Calculated properties

[DFT-PBEsol] periodic (001) heterostructure of rutile-structured TiO2 and GeO2, 3/1 periodicity in cation planes, stress-free lattice of Amm2 symmetry, a ≤ b taken along the ideal rutile axes (remark: not checked against measurements; the cell is polar, so this may be a frozen ferroelectric's response; undoped rutile TiO2 comes out much too soft): ionic polarization from formal charges = 16.9 μC/cm²
[DFT (LDA)] TiO2:La,Ta (rutile, 1 La_Ti + 1 Ta_Ti in 16 f.u.), most stable ordering identified (P1), optimized at zero stress, undistorted rutile axes labeled so that a ≤ b (remark: not checked against measurements; the rutile cell is partly reconstructed; the rutile cell can't hold a distortion that may lower it; the cell is polar, so this may be a frozen ferroelectric's response; undoped rutile TiO2 comes out much too soft; includes local shifts around the defects): ionic polarization from formal charges = 16.0 μC/cm²
[r2SCAN+rVV10] 16-formula-unit anatase TiO2 cell containing 2 La_Ti and 1 oxygen vacancy (V_O), lowest in energy of the arrangements tried, cell shape and volume relaxed, space group P1, parent anatase cell axes with a ≤ b (remark: not checked against measurements; the anatase cell is partly reconstructed; an anion lies between two sites, so this means little; functionals give different space groups; the cell is polar, so this may be a frozen ferroelectric's response; includes local shifts around the defects): ionic polarization from formal charges = 16.1 μC/cm²
[r2SCAN+rVV10] perovskite phase of SrTiO3, (110)-oriented film under -0.5% biaxial strain, monoclinic Cm phase, pseudocubic axes with a ≤ b (remark: not checked against measurements; functionals disagree on whether it's polar; the cell is polar, so this may be a frozen ferroelectric's response; its symmetry isn't settled; omits the quantum motion that keeps real SrTiO3 non-polar): ionic polarization from formal charges = 4.5 μC/cm²
[DFT-PBEsol] rutile TiO2 with 2 Al for Ti and 1 O vacancy in 16 formula units, lowest arrangement found, (101) film clamped to the lattice of SnO2, space group P1, the ideal rutile cell's axes (remark: not checked against measurements; the rutile cell can't hold a distortion that may lower it; for one orientation of the dopants; the cell is polar, so this may be a frozen ferroelectric's response; undoped rutile TiO2 comes out much too soft; includes local shifts around the defects): ionic polarization from formal charges = 16.3 μC/cm²
[DFT (LDA)] rutile TiO2 supercell (16 formula units) containing 1 oxygen vacancy and 2 B substituting for Ti, most stable ordering identified (P1), optimized at zero stress, undistorted rutile axes labeled so that a ≤ b (remark: not checked against measurements; the cell is polar, so this may be a frozen ferroelectric's response; undoped rutile TiO2 comes out much too soft; includes local shifts around the defects): ionic polarization from formal charges = 27.1 μC/cm²
[DFT-PBEsol] anatase TiO2 with 2 In for Ti and 1 O vacancy in 24 formula units, lowest arrangement found, stress-free, space group Pmm2, the ideal anatase cell's axes a ≤ b (remark: not checked against measurements; the cell is polar, so this may be a frozen ferroelectric's response; includes local shifts around the defects): ionic polarization from formal charges = 1.3 μC/cm²
[r2SCAN+rVV10] rutile TiO2 with 1 Ga for Ti and 1 Sb for Ti in 8 formula units, lowest arrangement found, stress-free, space group Imm2, the ideal rutile cell's axes a ≤ b (remark: not checked against measurements; the cell is polar, so this may be a frozen ferroelectric's response; undoped rutile TiO2 comes out much too soft; includes local shifts around the defects): ionic polarization from formal charges = 6.3 μC/cm²
[DFT-PBEsol] TiO2:Al,H (rutile, 1 Al_Ti + 1 H_i in 8 f.u.), lowest-energy configuration found, (101) film coherently strained to IrO2, space group P1, ideal rutile axes (remark: not checked against measurements; for one orientation of the dopants; the cell is polar, so this may be a frozen ferroelectric's response; undoped rutile TiO2 comes out much too soft; includes local shifts around the defects): ionic polarization from formal charges = 9.6 μC/cm²
[DFT-PBEsol] rutile TiO2 with 2 Y for Ti and 1 O vacancy in 16 formula units, lowest arrangement found, stress-free, space group P1, the ideal rutile cell's axes a ≤ b (remark: not checked against measurements; the rutile cell is partly reconstructed; the rutile cell can't hold a distortion that may lower it; the cell is polar, so this may be a frozen ferroelectric's response; undoped rutile TiO2 comes out much too soft; includes local shifts around the defects): ionic polarization from formal charges = 13.3 μC/cm²
[DFT-PBEsol] perovskite cell of 8 CaTiO3 units with co-substitution of 4 Ca by La and 4 Ti by Ga, one SQS supercell relaxed to zero stress, P1 symmetry, pseudocubic a ≤ b ≤ c (remark: not checked against measurements; the perovskite cell's tilts and polarity may come from its cation order; the cell is polar, so this may be a frozen ferroelectric's response; includes local shifts around the defects): ionic polarization from formal charges = 1.5 μC/cm²
[DFT (LDA)] perovskite BaTiO3 with 1 Al for Ti and 1 Ta for Ti in 8 formula units, lowest arrangement found, stress-free, space group Cm, pseudocubic axes a ≤ b ≤ c (remark: not checked against measurements; the cell is polar, so this may be a frozen ferroelectric's response; includes local shifts around the defects): ionic polarization from formal charges = 9.9 μC/cm²
[DFT (LDA)] perovskite BiScO3, stress-free, space group R3c, pseudocubic axes a ≤ b ≤ c (remark: not checked against measurements; the cell is polar, so this may be a frozen ferroelectric's response): ionic polarization from formal charges = 70.5 μC/cm²
[r2SCAN+rVV10] rutile TiO2 supercell (12 formula units) containing 1 oxygen vacancy and 2 Lu substituting for Ti, lowest-energy configuration found, zero stress, space group Pm, axes of the ideal rutile cell with a ≤ b (remark: not checked against measurements; the rutile cell can't hold a distortion that may lower it; the cell is polar, so this may be a frozen ferroelectric's response; undoped rutile TiO2 comes out much too soft; includes local shifts around the defects): ionic polarization from formal charges = 8.2 μC/cm²
[DFT-PBEsol] SrTiO3 perovskite (1 Al replacing Ti, 1 H interstitial, 8-f.u. cell), minimum-energy configuration among those sampled, fully optimized, P1 symmetry, a ≤ b ≤ c in pseudocubic notation (remark: not checked against measurements; the cell is polar, so this may be a frozen ferroelectric's response; omits the quantum motion that keeps real SrTiO3 non-polar; includes local shifts around the defects): ionic polarization from formal charges = 11.5 μC/cm²
[DFT (LDA)] rutile-type TiO2, (111) thin film, +2% in-plane biaxial strain, C2/c structure, parent rutile axes a ≤ b (remark: not checked against measurements; functionals give different space groups; undoped rutile TiO2 comes out much too soft): ionic polarization from formal charges = 0.0 μC/cm²
[DFT-PBEsol] rutile TiO2 supercell (8 formula units) with 1 Ca substituting for Ti and 2 F for O, most stable ordering identified (P1), optimized at zero stress, undistorted rutile axes labeled so that a ≤ b (remark: not checked against measurements; the cell is polar, so this may be a frozen ferroelectric's response; undoped rutile TiO2 comes out much too soft; includes local shifts around the defects): ionic polarization from formal charges = 15.8 μC/cm²
[DFT (LDA)] Ba-substituted perovskite SrTiO3 (1 Ba on Sr sites per 4 formula units), (110) film at -2% biaxial strain, space group Pmm2, pseudocubic axes a ≤ b (remark: not checked against measurements; functionals disagree on how polar it is; for one orientation of the dopants; the cell is polar, so this may be a frozen ferroelectric's response; omits the quantum motion that keeps real SrTiO3 non-polar; includes local shifts around the defects): ionic polarization from formal charges = 6.2 μC/cm²
[DFT-PBEsol] Hf-substituted perovskite CaTiO3 (3 Hf on Ti sites per 8 formula units), one SQS supercell relaxed to zero stress, P1 symmetry, pseudocubic a ≤ b ≤ c (remark: not checked against measurements; the cell is polar, so this may be a frozen ferroelectric's response; includes local shifts around the defects): ionic polarization from formal charges = 6.4 μC/cm²
[DFT (LDA)] perovskite CaTiO3 with 1 Zr for Ti in 8 formula units, stress-free, space group P1, pseudocubic axes a ≤ b ≤ c (remark: not checked against measurements; the cell is polar, so this may be a frozen ferroelectric's response; includes local shifts around the defects): ionic polarization from formal charges = 4.8 μC/cm²
[DFT (LDA)] perovskite phase of SrTiO3, (110) film clamped to the lattice of SrMoO3, space group Cc, pseudocubic axes a ≤ b (remark: not checked against measurements; the cell is polar, so this may be a frozen ferroelectric's response; omits the quantum motion that keeps real SrTiO3 non-polar): ionic polarization from formal charges = 15.2 μC/cm²
[DFT-PBEsol] rutile TiO2 supercell (16 formula units) containing 1 oxygen vacancy and 2 Al substituting for Ti, epitaxial (001) film at a biaxial strain of -2%, most stable of the arrangements tested, Cm phase, in the ideal rutile frame with a ≤ b (remark: not checked against measurements; the rutile cell can't hold a distortion that may lower it; functionals disagree on whether it's polar; the cell is polar, so this may be a frozen ferroelectric's response; undoped rutile TiO2 comes out much too soft; includes local shifts around the defects): ionic polarization from formal charges = 7.6 μC/cm²
[DFT-PBEsol] perovskite SrTiO3 with 1 Ba for Sr in 4 formula units, (001) film clamped to the lattice of SrVO3, space group Cmm2, pseudocubic axes a ≤ b (remark: not checked against measurements; for one orientation of the dopants; the cell is polar, so this may be a frozen ferroelectric's response; omits the quantum motion that keeps real SrTiO3 non-polar; includes local shifts around the defects): ionic polarization from formal charges = 25.9 μC/cm²
[r2SCAN+rVV10] perovskite phase of SrTiO3, (110) film clamped to the lattice of SrNbO3, space group Cc, pseudocubic axes a ≤ b (remark: not checked against measurements; the cell is polar, so this may be a frozen ferroelectric's response; omits the quantum motion that keeps real SrTiO3 non-polar): ionic polarization from formal charges = 27.1 μC/cm²
[DFT-PBEsol] periodic (001) heterostructure of rutile-structured TiO2 and ZrO2, 3/3 periodicity in cation planes, stress-free lattice of Amm2 symmetry, a ≤ b taken along the ideal rutile axes (remark: not checked against measurements; the cell is polar, so this may be a frozen ferroelectric's response; undoped rutile TiO2 comes out much too soft): ionic polarization from formal charges = 7.9 μC/cm²
[r2SCAN+rVV10] Si-doped rutile TiO2 (1 Si replacing Ti in 16 formula units), stress-free, space group Fmmm, the ideal rutile cell's axes a ≤ b (remark: not checked against measurements; functionals disagree on whether it's polar; undoped rutile TiO2 comes out much too soft; includes local shifts around the defects): ionic polarization from formal charges = 0.0 μC/cm²
[r2SCAN+rVV10] rutile-type TiO2, (110) film strained 25% of the way to the lattice of SnO2, space group Imma, the ideal rutile cell's axes a ≤ b (remark: not checked against measurements; functionals disagree on whether it's polar; its symmetry isn't settled; undoped rutile TiO2 comes out much too soft): ionic polarization from formal charges = 0.0 μC/cm²
[DFT (LDA)] rutile TiO2 supercell (24 formula units) containing 1 oxygen vacancy and 2 Ga substituting for Ti, lowest arrangement found, stress-free, space group Amm2, the ideal rutile cell's axes a ≤ b (remark: not checked against measurements; the cell is polar, so this may be a frozen ferroelectric's response; undoped rutile TiO2 comes out much too soft; includes local shifts around the defects): ionic polarization from formal charges = 1.2 μC/cm²
[DFT-PBEsol] perovskite phase of CaTiO3, (111) film clamped to the lattice of SrRuO3, space group Pc, pseudocubic axes a ≤ b ≤ c (remark: not checked against measurements; the cell is polar, so this may be a frozen ferroelectric's response): ionic polarization from formal charges = 17.3 μC/cm²
[r2SCAN+rVV10] perovskite superlattice with SrTiO3 and CaTiO3 layered parallel to the (111) plane, period of 3 + 1 cation planes, relaxed to zero stress, space group P1, axes apc ≤ bpc ≤ cpc (remark: not checked against measurements; functionals disagree on how polar it is; the cell is polar, so this may be a frozen ferroelectric's response; omits the quantum motion that keeps real SrTiO3 non-polar): ionic polarization from formal charges = 15.7 μC/cm²
[DFT (LDA)] periodic (110) heterostructure of rutile-structured TiO2 and GeO2, 1 and 1 cation planes in turn, stress-free, space group Pmmm, the ideal rutile cell's axes a ≤ b (remark: not checked against measurements; functionals disagree on whether it's polar; undoped rutile TiO2 comes out much too soft): ionic polarization from formal charges = 0.0 μC/cm²
[r2SCAN+rVV10] rutile TiO2 with 2 Gd for Ti and 1 O vacancy in 16 formula units, lowest arrangement found, stress-free, space group P1, the ideal rutile cell's axes a ≤ b (remark: not checked against measurements; the rutile cell is partly reconstructed; the rutile cell can't hold a distortion that may lower it; the cell is polar, so this may be a frozen ferroelectric's response; undoped rutile TiO2 comes out much too soft; includes local shifts around the defects): ionic polarization from formal charges = 12.4 μC/cm²